Relaxed structures from a DFT study of the reaction Ru(hfac)2(CO)2* → Ru(hfac)2(CO)* + CO* on Ru(0001) precovered with 5.0 H per nm²

They can include metastable forms and reference structures, such as a clean host or a free molecule. Learned potentials proposed many of the starting structures, and made any amorphous part.

A slab (H8Ru100), relaxed in rev-vdW-DF2 with the first 50 atoms held:
108
Lattice="13.5531 0 0 -6.7765 11.7373 0 0 0 27.5" pbc="T T F"
Ru 0 1.565 6
Ru 2.711 1.565 6
Ru 5.421 1.565 6
Ru 8.132 1.565 6
Ru 10.842 1.565 6
Ru -1.355 3.912 6
Ru 1.355 3.912 6
Ru 4.066 3.912 6
Ru 6.777 3.912 6
Ru 9.487 3.912 6
Ru -2.711 6.26 6
Ru 0 6.26 6
Ru 2.711 6.26 6
Ru 5.421 6.26 6
Ru 8.132 6.26 6
Ru -4.066 8.607 6
Ru -1.355 8.607 6
Ru 1.355 8.607 6
Ru 4.066 8.607 6
Ru 6.776 8.607 6
Ru -5.421 10.955 6
Ru -2.711 10.955 6
Ru 0 10.955 6
Ru 2.711 10.955 6
Ru 5.421 10.955 6
Ru 1.355 0.782 8.138
Ru 4.066 0.782 8.138
Ru 6.777 0.782 8.138
Ru 9.487 0.782 8.138
Ru 12.198 0.782 8.138
Ru 0 3.13 8.138
Ru 2.711 3.13 8.138
Ru 5.421 3.13 8.138
Ru 8.132 3.13 8.138
Ru 10.843 3.13 8.138
Ru -1.355 5.477 8.138
Ru 1.355 5.477 8.138
Ru 4.066 5.477 8.138
Ru 6.777 5.477 8.138
Ru 9.487 5.477 8.138
Ru -2.711 7.825 8.138
Ru 0 7.825 8.138
Ru 2.711 7.825 8.138
Ru 5.421 7.825 8.138
Ru 8.132 7.825 8.138
Ru -4.066 10.172 8.138
Ru -1.355 10.172 8.138
Ru 1.355 10.172 8.138
Ru 4.066 10.172 8.138
Ru 6.777 10.172 8.138
Ru -0.005 1.564 10.27
Ru 2.71 1.565 10.28
Ru 5.424 1.564 10.263
Ru 8.132 1.565 10.276
Ru 10.845 1.562 10.277
Ru -1.351 3.912 10.271
Ru 1.357 3.918 10.257
Ru 4.066 3.913 10.283
Ru 6.774 3.918 10.263
Ru 9.483 3.915 10.273
Ru -2.711 6.258 10.271
Ru 0 6.256 10.272
Ru 2.704 6.258 10.26
Ru 5.422 6.256 10.269
Ru 8.139 6.256 10.253
Ru -4.066 8.603 10.269
Ru -1.355 8.609 10.27
Ru 1.358 8.607 10.275
Ru 4.065 8.61 10.279
Ru 6.778 8.607 10.278
Ru -5.417 10.953 10.27
Ru -2.706 10.952 10.263
Ru -0.009 10.957 10.263
Ru 2.708 10.951 10.262
Ru 5.42 10.952 10.259
Ru 6.785 0.767 12.332
Ru 0.024 3.131 12.349
Ru 8.124 3.124 12.349
Ru -1.359 5.487 12.334
Ru 1.347 5.482 12.332
Ru 6.789 5.496 12.347
Ru 9.495 5.488 12.334
Ru -2.693 7.818 12.331
Ru -0.006 7.817 12.332
Ru -1.342 10.16 12.334
Ru 1.332 10.182 12.348
Ru 1.336 0.79 12.352
Ru 4.074 0.779 12.373
Ru 9.476 0.77 12.353
Ru 12.213 0.771 12.354
Ru 2.683 3.141 12.354
Ru 5.438 3.123 12.375
Ru 10.843 3.146 12.372
Ru 4.053 5.506 12.351
Ru 2.701 7.798 12.354
Ru 5.426 7.803 12.353
Ru 8.142 7.797 12.351
Ru -4.048 10.158 12.372
Ru 4.057 10.191 12.375
Ru 6.772 10.177 12.373
H 4.091 2.341 13.418
H -1.332 2.369 13.418
H 9.467 2.364 13.423
H 5.444 4.704 13.411
H -5.396 9.368 13.413
H 2.679 9.401 13.411
H 5.415 9.411 13.419
H -4.037 11.722 13.42
